Within PBEsol, Si4CSn3 (Pmm2) is found to have a density of states within about 0.4 eV of the Fermi level of 0.138 states/eV per atom.

Within HSE06, the B$_2$NP (11-20) surface (P3m1, no. 156) (4.3-Å-thick slab) is found to have a theoretical smallest direct gap of 1.675 eV.

Within PBEsol, Ga$_2$ZrScGe$_2$ (Amm2, no. 38) is found to have a formation energy of -0.6 eV per atom.

Within PBE, the CaF2-type CoSi$_2$ (111) surface (9.2-Å-thick slab) (remark: doubtful: it includes the strain energy of another functional's geometry) is found to have a surface energy of 1.5 J/m².